Relaxed structures from a DFT study of interstitial Li at the Si core of the Frank partial of vacancy type in SiC (P63mc)

They can include metastable forms and reference structures, such as a clean host or a free molecule. Learned potentials proposed many of the starting structures, and made any amorphous part.

The defect in the perfect supercell (C384LiSi384, charge -1), relaxed in r2SCAN:
769
Lattice="15.992 -20.1532 0 15.992 20.1532 0 0 0 12.3107" pbc="T T T"
C 15.986 -18.252 0
Si 17.767 -17.627 0.002
C 17.765 -15.739 0.007
Si 15.987 -15.112 0.006
C 10.659 -13.228 0.002
C 15.99 -13.227 0.003
C 21.322 -13.226 0.003
Si 14.213 -12.596 0.002
Si 19.545 -12.595 0.002
C 8.885 -10.704 -0.001
C 14.215 -10.702 -0.001
C 19.546 -10.702 -0.001
Si 10.662 -10.079 0
Si 15.992 -10.078 0
Si 21.323 -10.078 -0.001
C 10.661 -8.191 0.002
C 15.991 -8.19 0.002
C 21.321 -8.19 0.001
Si 7.111 -7.566 0.003
Si 12.438 -7.559 0.003
Si 17.767 -7.559 0.002
Si 23.097 -7.559 0.002
C 7.113 -5.673 0.007
C 12.437 -5.665 0.006
C 17.766 -5.665 0.005
C 23.096 -5.665 0.005
Si 5.342 -5.063 0.007
Si 10.662 -5.042 0.006
Si 15.99 -5.04 0.005
Si 21.319 -5.04 0.004
Si 26.647 -5.042 0.004
C 5.375 -3.173 0.005
C 10.664 -3.153 0.004
C 15.991 -3.152 0.003
C 21.32 -3.152 0.002
C 26.649 -3.153 0.001
Si 3.642 -2.579 0.003
Si 8.891 -2.522 0.003
Si 14.216 -2.521 0.003
Si 19.544 -2.521 0.002
Si 24.872 -2.521 0.001
C 14.216 -0.627 0
C 19.546 -0.627 -0.001
Si 10.665 -0.002 0
Si 15.993 -0.003 0
Si 21.322 -0.003 -0.001
C 5.33 1.887 0.002
C 10.662 1.886 0.002
C 15.991 1.886 0.002
C 21.321 1.886 0.001
C 26.651 1.887 0
Si 7.111 2.519 0.003
Si 12.439 2.517 0.003
Si 17.768 2.517 0.002
Si 23.097 2.517 0.001
Si 28.424 2.52 0.001
C 7.104 4.412 0.006
C 12.435 4.411 0.005
C 17.766 4.411 0.005
C 23.096 4.412 0.004
C 28.426 4.413 0.005
Si 5.33 5.041 0.006
Si 10.659 5.036 0.005
Si 15.989 5.035 0.005
Si 21.319 5.035 0.004
Si 26.648 5.037 0.004
C 10.66 6.924 0.003
C 15.99 6.923 0.003
C 21.321 6.924 0.002
Si 8.884 7.556 0.002
Si 14.214 7.554 0.002
Si 19.545 7.554 0.002
Si 24.875 7.555 0.002
C 8.885 9.45 -0.001
C 14.215 9.449 -0.001
C 19.546 9.449 -0.001
Si 10.661 10.073 -0.001
Si 15.992 10.07 -0.001
Si 21.323 10.072 -0.001
C 10.659 11.962 0.001
C 15.99 11.961 0.002
C 21.323 11.962 0.002
Si 12.435 12.591 0.002
Si 17.767 12.588 0.003
C 12.433 14.487 0.006
C 17.764 14.486 0.008
Si 15.988 15.103 0.006
C 15.995 17.008 0.002
Si 14.205 17.633 0
Si 15.094 -17.626 1.546
C 15.099 -15.737 1.546
Si 13.32 -15.114 1.544
Si 18.655 -15.112 1.546
C 13.324 -13.227 1.541
C 18.656 -13.227 1.542
Si 11.547 -12.597 1.541
Si 16.879 -12.595 1.541
C 11.55 -10.703 1.538
C 16.881 -10.702 1.538
C 22.211 -10.702 1.538
Si 7.997 -10.081 1.539
Si 13.327 -10.078 1.539
Si 18.657 -10.077 1.538
C 7.997 -8.193 1.542
C 13.326 -8.19 1.541
C 18.656 -8.19 1.54
C 23.986 -8.191 1.54
Si 9.774 -7.561 1.542
Si 15.103 -7.559 1.541
Si 20.432 -7.559 1.541
Si 25.762 -7.56 1.54
C 9.773 -5.666 1.546
C 15.101 -5.665 1.544
C 20.431 -5.665 1.543
C 25.76 -5.666 1.544
Si 7.999 -5.044 1.547
Si 13.325 -5.041 1.544
Si 18.654 -5.04 1.543
Si 23.983 -5.041 1.543
C 8.004 -3.154 1.546
C 13.327 -3.152 1.542
C 18.656 -3.152 1.541
C 23.985 -3.152 1.54
C 29.315 -3.153 1.54
C 2.66 -3.145 1.536
Si 11.552 -2.522 1.542
Si 16.88 -2.521 1.541
Si 22.208 -2.521 1.54
Si 27.534 -2.522 1.539
C 0.889 -0.633 1.535
C 6.222 -0.628 1.536
C 11.552 -0.627 1.538
C 16.881 -0.627 1.538
C 22.211 -0.627 1.537
C 27.538 -0.627 1.536
Si 8.003 -0.001 1.538
Si 13.329 -0.003 1.539
Si 18.657 -0.003 1.538
Si 23.986 -0.002 1.537
Si 29.307 0.002 1.541
C 2.667 1.901 1.544
C 7.996 1.886 1.541
C 13.326 1.886 1.541
C 18.656 1.886 1.54
C 23.986 1.886 1.539
C 29.315 1.888 1.54
Si 4.45 2.527 1.544
Si 9.774 2.518 1.542
Si 15.103 2.516 1.541
Si 20.432 2.517 1.54
Si 25.761 2.518 1.54
C 4.44 4.416 1.546
C 9.77 4.412 1.545
C 15.101 4.411 1.544
C 20.431 4.411 1.543
C 25.761 4.412 1.544
Si 7.995 5.037 1.545
Si 13.324 5.035 1.544
Si 18.654 5.035 1.543
Si 23.984 5.036 1.543
C 7.995 6.925 1.542
C 13.325 6.924 1.542
C 18.656 6.924 1.541
C 23.986 6.924 1.541
Si 6.219 7.557 1.541
Si 11.549 7.554 1.541
Si 16.879 7.553 1.541
Si 22.21 7.554 1.541
C 11.55 9.449 1.538
C 16.881 9.449 1.538
C 22.212 9.449 1.538
Si 7.996 10.074 1.538
Si 13.326 10.072 1.538
Si 18.658 10.071 1.538
C 13.324 11.961 1.54
C 18.656 11.961 1.541
Si 15.1 12.588 1.541
Si 20.433 12.589 1.543
C 15.098 14.487 1.546
C 20.431 14.488 1.546
Si 13.319 15.109 1.544
Si 18.653 15.104 1.545
Si 6.238 -2.523 1.553
Si 2.696 0.039 1.584
Si 16.835 17.575 1.613
Si 15.988 -20.151 3.08
C 15.991 -18.266 3.077
Si 17.765 -17.625 3.087
C 17.764 -15.737 3.085
Si 15.987 -15.112 3.084
C 10.659 -13.228 3.08
C 15.99 -13.226 3.081
C 21.322 -13.227 3.081
Si 14.213 -12.595 3.08
Si 19.545 -12.595 3.08
C 8.885 -10.704 3.077
C 14.215 -10.702 3.077
C 19.546 -10.702 3.077
Si 10.662 -10.079 3.078
Si 15.992 -10.078 3.077
Si 21.323 -10.078 3.077
C 10.661 -8.191 3.08
C 15.991 -8.19 3.079
C 21.321 -8.19 3.079
Si 7.108 -7.562 3.081
Si 12.438 -7.559 3.081
Si 17.767 -7.559 3.08
Si 23.097 -7.559 3.079
C 7.105 -5.666 3.085
C 12.437 -5.665 3.084
C 17.766 -5.665 3.083
C 23.095 -5.665 3.082
Si 5.33 -5.044 3.086
Si 10.661 -5.041 3.084
Si 15.99 -5.04 3.082
Si 21.319 -5.04 3.082
Si 26.647 -5.042 3.082
C 5.331 -3.152 3.081
C 10.664 -3.153 3.083
C 15.991 -3.152 3.081
C 21.32 -3.152 3.079
C 26.649 -3.153 3.079
Si 3.558 -2.52 3.085
Si 8.891 -2.522 3.084
Si 14.216 -2.521 3.081
Si 19.544 -2.521 3.079
Si 24.871 -2.521 3.078
C 3.566 -0.624 3.088
C 8.887 -0.627 3.076
C 14.216 -0.627 3.077
C 19.546 -0.627 3.077
C 24.875 -0.627 3.075
C 30.208 -0.629 3.072
Si 5.345 0.002 3.081
Si 10.665 -0.002 3.077
Si 15.993 -0.003 3.078
Si 21.322 -0.003 3.076
Si 26.649 -0.002 3.076
C 5.333 1.888 3.08
C 10.662 1.886 3.08
C 15.991 1.886 3.079
C 21.321 1.886 3.078
C 26.65 1.886 3.078
Si 7.111 2.52 3.082
Si 12.439 2.517 3.08
Si 17.768 2.517 3.079
Si 23.097 2.517 3.079
Si 28.424 2.52 3.08
C 7.105 4.413 3.084
C 12.435 4.411 3.083
C 17.766 4.411 3.082
C 23.096 4.412 3.082
C 28.426 4.413 3.083
Si 5.33 5.04 3.085
Si 10.659 5.036 3.083
Si 15.989 5.035 3.082
Si 21.319 5.035 3.082
Si 26.648 5.037 3.082
C 10.66 6.924 3.08
C 15.99 6.923 3.08
C 21.321 6.924 3.08
Si 8.884 7.556 3.08
Si 14.214 7.553 3.08
Si 19.545 7.554 3.08
Si 24.875 7.555 3.08
C 8.884 9.45 3.077
C 14.215 9.448 3.076
C 19.546 9.449 3.077
Si 10.661 10.073 3.077
Si 15.992 10.07 3.077
Si 21.323 10.072 3.077
C 10.659 11.962 3.079
C 15.99 11.961 3.08
C 21.322 11.962 3.08
Si 12.434 12.591 3.08
Si 17.767 12.588 3.081
C 12.432 14.486 3.083
C 17.763 14.487 3.086
Si 15.98 15.089 3.094
C 15.967 16.98 3.115
Si 14.194 17.63 3.086
Si 15.099 -17.633 4.619
C 15.099 -15.741 4.622
Si 13.322 -15.115 4.622
Si 18.655 -15.113 4.624
C 13.325 -13.228 4.619
C 18.656 -13.226 4.62
Si 11.548 -12.597 4.618
Si 16.879 -12.595 4.619
C 11.55 -10.703 4.616
C 16.881 -10.702 4.616
C 22.211 -10.703 4.616
Si 7.997 -10.08 4.616
Si 13.327 -10.078 4.616
Si 18.657 -10.077 4.616
C 7.995 -8.191 4.619
C 13.326 -8.19 4.619
C 18.656 -8.19 4.618
C 23.986 -8.191 4.617
Si 9.773 -7.56 4.62
Si 15.103 -7.559 4.619
Si 20.432 -7.559 4.618
Si 25.762 -7.561 4.618
C 9.771 -5.665 4.623
C 15.101 -5.665 4.622
C 20.431 -5.665 4.621
C 25.759 -5.666 4.621
Si 7.995 -5.042 4.623
Si 13.325 -5.041 4.622
Si 18.655 -5.04 4.621
Si 23.983 -5.041 4.62
C 2.663 -3.153 4.619
C 7.997 -3.153 4.621
C 13.327 -3.152 4.62
C 18.656 -3.152 4.619
C 23.984 -3.153 4.617
C 29.308 -3.155 4.621
Si 6.223 -2.521 4.622
Si 11.552 -2.521 4.62
Si 16.88 -2.521 4.619
Si 22.208 -2.521 4.617
Si 27.532 -2.522 4.619
C 0.891 -0.629 4.611
C 6.226 -0.627 4.616
C 11.552 -0.627 4.616
C 16.881 -0.627 4.616
C 22.21 -0.627 4.615
C 27.541 -0.627 4.613
Si 2.667 0.003 4.622
Si 8.003 -0.001 4.617
Si 13.329 -0.003 4.616
Si 18.657 -0.003 4.616
Si 23.986 -0.002 4.615
Si 29.315 -0.001 4.615
C 2.665 1.889 4.619
C 7.997 1.886 4.619
C 13.327 1.886 4.619
C 18.656 1.886 4.618
C 23.985 1.886 4.617
C 29.316 1.886 4.616
Si 4.443 2.521 4.62
Si 9.774 2.518 4.62
Si 15.103 2.517 4.619
Si 20.432 2.517 4.618
Si 25.761 2.518 4.617
C 4.439 4.413 4.623
C 9.77 4.412 4.622
C 15.101 4.411 4.622
C 20.431 4.411 4.621
C 25.761 4.412 4.621
Si 7.995 5.037 4.622
Si 13.324 5.035 4.621
Si 18.654 5.035 4.621
Si 23.984 5.036 4.621
C 7.995 6.925 4.62
C 13.325 6.923 4.619
C 18.656 6.923 4.619
C 23.986 6.924 4.619
Si 6.219 7.557 4.619
Si 11.549 7.554 4.619
Si 16.879 7.553 4.618
Si 22.21 7.555 4.618
C 11.549 9.448 4.615
C 16.881 9.448 4.615
C 22.212 9.449 4.616
Si 7.996 10.074 4.616
Si 13.325 10.07 4.616
Si 18.658 10.071 4.616
C 13.323 11.959 4.618
C 18.656 11.961 4.619
Si 15.098 12.585 4.621
Si 20.433 12.591 4.62
C 15.093 14.479 4.628
C 20.43 14.488 4.624
Si 13.317 15.107 4.623
Si 18.654 15.109 4.625
Si 16.879 17.63 4.632
C 15.991 -18.266 6.156
Si 17.767 -17.631 6.157
C 17.765 -15.739 6.162
Si 15.988 -15.114 6.161
C 10.659 -13.229 6.157
C 15.99 -13.227 6.158
C 21.321 -13.227 6.158
Si 14.213 -12.596 6.157
Si 19.545 -12.595 6.158
C 8.885 -10.703 6.154
C 14.216 -10.702 6.154
C 19.546 -10.702 6.154
Si 10.662 -10.079 6.155
Si 15.992 -10.078 6.155
Si 21.323 -10.078 6.155
C 10.661 -8.191 6.158
C 15.991 -8.19 6.157
C 21.321 -8.19 6.157
Si 7.107 -7.561 6.159
Si 12.437 -7.559 6.158
Si 17.767 -7.559 6.157
Si 23.097 -7.559 6.157
C 7.104 -5.665 6.162
C 12.436 -5.665 6.161
C 17.766 -5.665 6.16
C 23.095 -5.665 6.16
Si 5.329 -5.042 6.162
Si 10.66 -5.041 6.161
Si 15.99 -5.04 6.16
Si 21.319 -5.04 6.159
Si 26.645 -5.042 6.16
C 5.33 -3.152 6.16
C 10.662 -3.153 6.16
C 15.992 -3.152 6.158
C 21.32 -3.152 6.157
C 26.646 -3.153 6.156
Si 3.556 -2.522 6.158
Si 8.887 -2.522 6.159
Si 14.216 -2.521 6.158
Si 19.544 -2.521 6.157
Si 24.87 -2.521 6.156
C 3.558 -0.627 6.151
C 8.889 -0.627 6.154
C 14.216 -0.627 6.155
C 19.546 -0.627 6.154
C 24.876 -0.627 6.153
C 30.208 -0.628 6.151
Si -0.003 0 6.151
Si 5.336 0 6.153
Si 10.666 -0.002 6.155
Si 15.993 -0.003 6.155
Si 21.322 -0.003 6.154
Si 26.651 -0.001 6.152
C 5.331 1.887 6.157
C 10.662 1.886 6.158
C 15.991 1.886 6.157
C 21.321 1.886 6.156
C 26.651 1.886 6.155
Si 7.109 2.519 6.158
Si 12.439 2.517 6.158
Si 17.768 2.517 6.157
Si 23.096 2.517 6.156
Si 28.426 2.519 6.156
C 7.105 4.412 6.162
C 12.436 4.411 6.161
C 17.766 4.411 6.16
C 23.096 4.412 6.16
C 28.426 4.412 6.161
Si 5.329 5.039 6.161
Si 10.659 5.036 6.161
Si 15.99 5.035 6.16
Si 21.319 5.035 6.159
Si 26.649 5.037 6.16
C 10.66 6.924 6.158
C 15.991 6.923 6.158
C 21.321 6.924 6.158
Si 8.884 7.556 6.158
Si 14.214 7.553 6.157
Si 19.544 7.554 6.157
Si 24.875 7.555 6.157
C 8.884 9.45 6.154
C 14.215 9.448 6.154
C 19.546 9.449 6.154
Si 10.66 10.072 6.155
Si 15.992 10.069 6.155
Si 21.323 10.072 6.155
C 10.658 11.961 6.156
C 15.991 11.958 6.157
C 21.322 11.962 6.158
Si 12.433 12.59 6.157
Si 17.766 12.59 6.158
C 12.43 14.485 6.161
C 17.763 14.486 6.163
Si 15.986 15.105 6.161
C 15.985 16.997 6.157
Si 14.207 17.631 6.155
Si 15.099 -17.633 7.694
C 15.099 -15.741 7.7
Si 13.322 -15.115 7.699
Si 18.655 -15.113 7.699
C 13.325 -13.228 7.696
C 18.656 -13.226 7.697
Si 11.548 -12.597 7.696
Si 16.879 -12.595 7.696
C 11.55 -10.703 7.693
C 16.881 -10.702 7.693
C 22.211 -10.703 7.693
Si 7.997 -10.08 7.694
Si 13.327 -10.078 7.694
Si 18.657 -10.077 7.694
C 7.995 -8.191 7.696
C 13.326 -8.19 7.696
C 18.656 -8.19 7.696
C 23.986 -8.191 7.695
Si 9.773 -7.56 7.697
Si 15.103 -7.559 7.696
Si 20.432 -7.559 7.696
Si 25.762 -7.561 7.696
C 9.771 -5.665 7.7
C 15.101 -5.665 7.699
C 20.431 -5.665 7.699
C 25.759 -5.666 7.699
Si 7.995 -5.042 7.7
Si 13.325 -5.041 7.699
Si 18.655 -5.04 7.699
Si 23.983 -5.041 7.698
C 2.662 -3.152 7.698
C 7.997 -3.153 7.698
C 13.327 -3.152 7.697
C 18.656 -3.152 7.697
C 23.984 -3.152 7.696
C 29.308 -3.155 7.691
Si 6.223 -2.521 7.695
Si 11.552 -2.521 7.697
Si 16.88 -2.521 7.697
Si 22.207 -2.521 7.695
Si 27.532 -2.522 7.692
C 0.891 -0.629 7.689
C 6.226 -0.627 7.689
C 11.552 -0.627 7.694
C 16.881 -0.627 7.694
C 22.21 -0.627 7.692
C 27.541 -0.627 7.69
Si 2.667 0.002 7.681
Si 8.003 -0.001 7.692
Si 13.329 -0.003 7.694
Si 18.657 -0.003 7.694
Si 23.986 -0.002 7.692
Si 29.315 -0.001 7.689
C 2.664 1.888 7.694
C 7.997 1.886 7.696
C 13.327 1.886 7.696
C 18.656 1.886 7.695
C 23.985 1.886 7.694
C 29.316 1.886 7.694
Si 4.443 2.521 7.695
Si 9.774 2.518 7.697
Si 15.103 2.517 7.697
Si 20.432 2.517 7.695
Si 25.761 2.518 7.694
C 4.439 4.413 7.701
C 9.77 4.412 7.7
C 15.101 4.411 7.699
C 20.431 4.411 7.699
C 25.761 4.412 7.699
Si 7.995 5.037 7.699
Si 13.324 5.035 7.699
Si 18.654 5.035 7.699
Si 23.984 5.036 7.698
C 7.995 6.925 7.697
C 13.325 6.923 7.697
C 18.656 6.923 7.697
C 23.986 6.924 7.696
Si 6.219 7.557 7.696
Si 11.549 7.554 7.696
Si 16.879 7.553 7.696
Si 22.21 7.555 7.696
C 11.549 9.448 7.693
C 16.881 9.448 7.693
C 22.212 9.449 7.693
Si 7.996 10.074 7.694
Si 13.325 10.07 7.693
Si 18.658 10.071 7.693
C 13.323 11.959 7.695
C 18.656 11.962 7.696
Si 15.098 12.585 7.694
Si 20.433 12.591 7.697
C 15.093 14.479 7.696
C 20.43 14.488 7.702
Si 13.317 15.107 7.698
Si 18.654 15.109 7.7
Si 16.879 17.63 7.68
Si 15.987 -20.151 9.222
C 15.991 -18.266 9.234
Si 17.765 -17.625 9.227
C 17.764 -15.737 9.239
Si 15.987 -15.112 9.237
C 10.659 -13.228 9.235
C 15.99 -13.226 9.235
C 21.321 -13.227 9.236
Si 14.213 -12.595 9.235
Si 19.545 -12.595 9.235
C 8.885 -10.704 9.232
C 14.215 -10.702 9.232
C 19.546 -10.702 9.232
Si 10.662 -10.079 9.232
Si 15.992 -10.078 9.232
Si 21.323 -10.078 9.232
C 10.661 -8.191 9.235
C 15.991 -8.19 9.235
C 21.321 -8.19 9.234
Si 7.107 -7.561 9.236
Si 12.438 -7.559 9.235
Si 17.767 -7.559 9.235
Si 23.097 -7.559 9.235
C 7.105 -5.666 9.24
C 12.437 -5.665 9.238
C 17.766 -5.665 9.238
C 23.095 -5.665 9.238
Si 5.33 -5.043 9.238
Si 10.661 -5.041 9.238
Si 15.99 -5.04 9.238
Si 21.319 -5.04 9.237
Si 26.647 -5.042 9.237
C 5.331 -3.152 9.238
C 10.664 -3.153 9.236
C 15.991 -3.152 9.236
C 21.32 -3.152 9.235
C 26.649 -3.153 9.234
Si 3.557 -2.52 9.23
Si 8.891 -2.522 9.234
Si 14.216 -2.521 9.236
Si 19.544 -2.521 9.235
Si 24.871 -2.521 9.233
C 3.566 -0.624 9.214
C 8.887 -0.627 9.231
C 14.216 -0.627 9.233
C 19.546 -0.627 9.232
C 24.875 -0.627 9.23
C 30.208 -0.629 9.229
Si 5.345 0.002 9.225
Si 10.665 -0.002 9.233
Si 15.993 -0.003 9.233
Si 21.322 -0.002 9.232
Si 26.649 -0.001 9.228
C 5.332 1.888 9.235
C 10.662 1.886 9.235
C 15.991 1.886 9.235
C 21.321 1.886 9.234
C 26.65 1.886 9.232
Si 7.111 2.52 9.235
Si 12.439 2.517 9.236
Si 17.768 2.517 9.235
Si 23.097 2.517 9.234
Si 28.424 2.52 9.232
C 7.105 4.413 9.239
C 12.435 4.411 9.239
C 17.766 4.411 9.238
C 23.096 4.412 9.237
C 28.426 4.413 9.238
Si 5.33 5.04 9.238
Si 10.659 5.036 9.238
Si 15.989 5.035 9.238
Si 21.319 5.035 9.237
Si 26.648 5.037 9.237
C 10.66 6.924 9.236
C 15.99 6.923 9.236
C 21.321 6.924 9.235
Si 8.884 7.556 9.235
Si 14.214 7.553 9.235
Si 19.544 7.554 9.235
Si 24.875 7.555 9.235
C 8.884 9.45 9.232
C 14.215 9.448 9.232
C 19.546 9.449 9.232
Si 10.661 10.073 9.232
Si 15.992 10.071 9.232
Si 21.323 10.072 9.232
C 10.659 11.962 9.234
C 15.99 11.961 9.234
C 21.322 11.962 9.235
Si 12.434 12.591 9.235
Si 17.767 12.589 9.235
C 12.432 14.487 9.239
C 17.763 14.488 9.24
Si 15.98 15.089 9.229
C 15.965 16.979 9.198
Si 14.193 17.63 9.225
Si 2.696 0.039 10.719
Si 16.834 17.574 10.698
Si 15.094 -17.626 10.767
C 15.099 -15.737 10.777
Si 13.32 -15.114 10.776
Si 18.655 -15.112 10.777
C 13.324 -13.227 10.774
C 18.656 -13.227 10.775
Si 11.547 -12.597 10.773
Si 16.879 -12.595 10.774
C 11.55 -10.703 10.771
C 16.881 -10.702 10.771
C 22.211 -10.702 10.771
Si 7.997 -10.081 10.771
Si 13.327 -10.078 10.771
Si 18.657 -10.077 10.771
C 7.997 -8.193 10.773
C 13.326 -8.19 10.774
C 18.656 -8.19 10.773
C 23.986 -8.191 10.773
Si 9.774 -7.561 10.774
Si 15.103 -7.559 10.774
Si 20.432 -7.559 10.774
Si 25.762 -7.56 10.774
C 9.773 -5.666 10.778
C 15.101 -5.665 10.777
C 20.431 -5.665 10.776
C 25.76 -5.665 10.777
Si 7.999 -5.044 10.777
Si 13.325 -5.041 10.777
Si 18.654 -5.04 10.776
Si 23.983 -5.041 10.776
C 8.004 -3.154 10.774
C 13.327 -3.152 10.775
C 18.656 -3.152 10.774
C 23.985 -3.152 10.773
C 29.314 -3.153 10.772
C 2.66 -3.144 10.782
Si 6.238 -2.523 10.764
Si 11.552 -2.522 10.775
Si 16.88 -2.521 10.774
Si 22.208 -2.521 10.773
Si 27.534 -2.522 10.772
C 0.889 -0.633 10.764
C 6.222 -0.628 10.769
C 11.552 -0.627 10.771
C 16.881 -0.627 10.771
C 22.211 -0.627 10.77
C 27.538 -0.627 10.767
Si 8.003 -0.001 10.771
Si 13.329 -0.003 10.772
Si 18.657 -0.003 10.771
Si 23.986 -0.002 10.77
Si 29.306 0.002 10.762
C 2.667 1.902 10.77
C 7.996 1.886 10.774
C 13.326 1.886 10.774
C 18.656 1.886 10.773
C 23.986 1.886 10.772
C 29.315 1.888 10.77
Si 4.45 2.528 10.773
Si 9.774 2.518 10.775
Si 15.103 2.516 10.774
Si 20.432 2.517 10.773
Si 25.761 2.518 10.772
C 4.44 4.416 10.778
C 9.77 4.412 10.778
C 15.101 4.411 10.777
C 20.431 4.411 10.776
C 25.761 4.412 10.777
Si 7.994 5.037 10.777
Si 13.324 5.035 10.777
Si 18.654 5.035 10.776
Si 23.984 5.036 10.776
C 7.995 6.925 10.775
C 13.325 6.924 10.775
C 18.656 6.924 10.774
C 23.986 6.924 10.774
Si 6.219 7.557 10.774
Si 11.549 7.554 10.774
Si 16.879 7.553 10.774
Si 22.21 7.554 10.774
C 11.55 9.449 10.771
C 16.881 9.449 10.771
C 22.212 9.449 10.771
Si 7.996 10.074 10.771
Si 13.326 10.072 10.771
Si 18.658 10.071 10.771
C 13.324 11.961 10.773
C 18.656 11.962 10.774
Si 15.1 12.589 10.775
Si 20.433 12.589 10.774
C 15.098 14.487 10.778
C 20.431 14.488 10.78
Si 13.319 15.109 10.777
Si 18.653 15.104 10.78
Li 1.78 -1.405 12.306
C 3.559 -0.633 12.306
C 8.887 -0.627 12.309
C 24.875 -0.627 12.308
C 30.19 -0.624 12.306
Si 5.343 0.002 12.308
Si 26.649 -0.001 12.308
Si 31.927 0.038 12.306
